First-principles data

We ran PBE+D3(BJ) on InGa₂As₂Sb (P3m1, trigonal) (-1.2% [1-100] uniaxial strain) and found that its strain energy is 0.924 meV/atom and its uniaxial tensile stress (negative in compression) is -0.910 GPa.
We ran rigid-ion Morse (force field) on ordered Zr₀.₂₅Ti₀.₇₅O₂ (Cm, monoclinic) ([001], [010] shear strain component = +1.5%) and found that its strain energy is 0.687 meV/atom and its shear stress is 1.213 GPa.
When CuMnO₂ (P-1, triclinic) (+2.4% equibiaxial strain in (100), other strain components zero) is calculated with PET-OMat-S (machine-learned potential), the strain energy is 13.49 meV/atom and the average of the two in-plane principal stresses (tension taken as positive) is 7.038 GPa.
We ran rigid-ion Morse (force field) on BaSrTi₂O₆ (R3m, rhombohedral) (biaxial ε∥ = -1.6%, (0001) plane) (remark: doubtful) and found that its strain energy is 7.855 meV/atom and its average of the two in-plane principal stresses (tension taken as positive) is -6.492 GPa.
When LiAsCr4O8 (I-4m2) (+1% biaxial strain in the (001) plane) is calculated with PET-OMat-S (machine-learned potential) (remark: doubtful), the strain energy is 1.493 meV/atom and the average of the two in-plane principal stresses (tension taken as positive) is 2.064 GPa.
We ran GFN1-xTB (tight binding) on Sn₄Ge₇Si (P3m1, trigonal) (biaxial ε∥ = +1.6%, (0001) plane) and found that its strain energy is 4.329 meV/atom and its average of the two in-plane principal stresses (tension taken as positive) is 1.584 GPa.
We ran GGA-PBEsol on BaTeF₆ (Fdd2, orthorhombic) (+1% [010] uniaxial strain) and found that its strain energy is 0.136 meV/atom and its uniaxial tensile stress (negative in compression) is 0.606 GPa.
When a two-dimensional structure of BiSBr (ε_biax = -1.5% in plane) is calculated with GGA-PBEsol, the strain energy is 3.678 meV/atom and the average in-plane stress (tensile positive) is -0.962 N/m.